{"compound": "orthorhombic ordered Ba0.5Ca0.5RuO3", "space_group": "Pmn2_1", "system": "at 7.5 GPa", "method": "r²SCAN", "lattice parameter a [angstrom]": 7.758, "unit-cell parameter b [angstrom]": 5.512, "lattice constant c [angstrom]": 5.487, "ρ [g/cc]": 6.730, "avg. NN distance r_NN [angstrom]": 2.064, "shortest bond length from Ba to its first coordination sphere [angstrom]": 2.523}
{"compound": "Mg2Pb3S3Se2", "space_group": "R-3m", "method": "WC", "calculated minimum vertical band gap [eV]": 0.703}
{"compound": "hexagonal Zr2CdC", "space_group": "P6_3/mmc", "method": "PET-OMat-S (machine-learned potential)", "Hill shear modulus [GPa]": 52.98, "Hill-averaged Young's modulus [GPa]": 134.6, "C11 [GPa]": 211.4, "C12 [GPa]": 60.98, "C13 [GPa]": 45.21, "C33 [GPa]": 163.3}
{"compound": "anatase (titania)", "system": "+1.12% shear strain between [001] and [100]", "method": "mBEEF", "reciprocal of the direction-averaged inverse hole effective mass [mₑ]": 1.527, "E_strained − E_unstrained [meV per atom]": 0.344, "shearing stress (τ) [GPa]": 0.576, "measured": "unstrained TiO2 (anatase, I41/amd): hole mass 0.8 m_e"}